Computed values

Within r2SCAN meta-GGA, tetragonal AgAuAl$_2$S$_4$ [I-4] (remark: doubtful) is found to have a hole effective mass (harmonic mean over directions) of 0.943 m0.